Calculations on ZnCeRbTe₃ (space group Cmcm) with r²SCAN+rVV10 yield a net moment of 0.00 μB per atom.
Calculations on CsPuCl4 (space group P21/c) with r²SCAN+rVV10 yield a net moment of 0.83 μB per atom.